Calculated properties

DFT-r2SCAN run on trigonal TlY(SeO₄)₂ (No. 164) finished: volume = 18.4 Å³/atom
DFT-r2SCAN run on monoclinic MnS₂ (manganese disulfide) (No. 14) finished: electrons per atom (filled shells, Mn 3d) = 5.9, band centre from the valence band top (filled shells, Mn 3d) = -1.64 eV, electrons per atom (filled shells, S 3p) = 4.3, band centre from the valence band top (filled shells, S 3p) = -4.70 eV
DFT-r2SCAN run on cubic Mo₃CoPtN (No. 198) finished: quadrupole coupling size (Co) = 8.44 MHz, highest NQR line (Co) = 1.81 MHz, field gradient Vzz (N) = 0.34 ×10²¹ V/m², field gradient's asymmetry (N) = 0.00, quadrupole coupling size (N) = 0.167 MHz, highest NQR line (N) = 0.125 MHz
DFT-r2SCAN run on tetragonal NdAu₂Si₂ (No. 139) finished: states at the Fermi level = 0.24 per eV per atom
DFT-r2SCAN run on monoclinic Ca₅Mg₄ (No. 12) finished: width of hyperbolic range = 0.00 eV, mean interband ε2 from 800 to 2500 nm = 29
DFT-r2SCAN run on Au2AlSn (P21/m) finished: formation energy = -0.21 eV/atom
DFT-r2SCAN run on Ca2MgZn16 (R3m) finished: nearest neighbours (Zn–Zn) = 2.57 Å, nearest neighbours (Mg–Zn) = 2.70 Å, nearest neighbours (Ca–Zn) = 2.99 Å
DFT-r2SCAN run on hexagonal Hf₆CuTe₂ (No. 189) finished: states at the Fermi level per eV per atom of its element (Hf 5d) = 0.50, states at the Fermi level per eV per atom of its element (Cu 3d) = 0.14, states at the Fermi level per eV per atom of its element (Te 5s) = 0.006, states at the Fermi level per eV per atom of its element (Te 5p) = 0.031